First-principles data

compound & symmetry & system & theory & remark & result & observed \\
\hline
InGaAlBSb4 & Cm & silicon at the gallium position, 1 in 4 & SevenNet-0 (machine-learned potential) & - & ΔE_sub 0.75 eV & - \\
TaMoS2Se2 & P-6m2 & As substituting for S, 1 in 8 & r²SCAN+D3(BJ) & - & electronic DOS in a window of about ±0.4 eV centered on the Fermi energy 0.364 states/eV per atom & - \\
HfNbZr2Ti2N6 & Amm2 & - & PET-MAD-S 1.6 (machine-learned potential) & - & incompressibility 224 GPa & - \\
TiSnS3Se & P3m1 & vanadium at the titanium position, 1 in 4 & PBE+D3(BJ) & - & a-axis lattice constant 3.540 Å; length of lattice vector c 11.68 Å; ⟨d⟩ from the doped site to its 6 NNs 2.476 Å; relative change in mean atomic volume -0.880 % & - \\
rhombohedral LaCoO3 & - & - & DFT (PBEsol) & - & electronic DOS in a window of about ±0.4 eV centered on the Fermi energy 0.663 states/eV per atom & - \\
Mg2GeSiN4 & Pc & - & DFT (PBEsol) & - & incompressibility 166 GPa & - \\
AlInSb2 & P-4m2 & - & r2SCAN meta-GGA & - & excess enthalpy over a mechanical mixture of F-43m InSb and F-43m AlSb 8.615 meV/atom & - \\
rubidium palladium silver fluoride Rb2PdAgF6 & I4/mmm & neutral fluorine-site vacancy, 30-atom cell, from the pure elements & r2SCAN meta-GGA & doubtful: this method may have relaxed the cell to another structure than the given one & ΔEf 2.75 eV & - \\
AlBP2 & C2/m & germanium at the phosphorus position (next to 1 Al, 2 B and 1 P), 1 in 24 & rVV10 & - & electronic DOS in a window of about ±0.4 eV centered on the Fermi energy 0.081 states/eV per atom & - \\
Tl2Ga2SeTeS2 & Pma2 & - & HSE06 hybrid DFT & - & calculated energy gap 0.86 eV & - \\
GeSi4C & P3m1 & neutral fluorine interstitial, 24-atom cell & r2SCAN meta-GGA & - & electronic DOS in a window of about ±0.4 eV centered on the Fermi energy 0.155 states/eV per atom & - \\
fluorite-type CoSi2 & Fm-3m & (110) surface, 5.6 Å film & DFT (PBEsol) & - & WF 4.93 eV & CoSi2 (Fm-3m): work function = 4.62 eV (polycrystal) \\
TiSnS2Te2 & P3m1 & neutral sulfur-site vacancy (next to 3 Ti), 24-atom cell & r²SCAN+D3(BJ) & - & electronic DOS in a window of about ±0.4 eV centered on the Fermi energy 0.451 states/eV per atom & - \\
Fe2CoNi intermetallic & Cmcm & (001) facet, 6.2 Å film & DFT (PBE) & - & mean NN distance 2.422 Å; film thickness measured between the outermost atomic centers 4.192 Å; shortest interatomic distance 2.357 Å & - \\
Mo3Al intermetallic & Immm & (010) facet, 8.8 Å film & revPBE & doubtful: it includes the strain energy of another functional's geometry & surface energy 2.28 J/m2 & - \\
delafossite PtCoO2(11-20) slab & - & 8.6 Å film & MACE-MPA-0 (machine-learned potential) & - & surface energy 0.98 J/m2 & - \\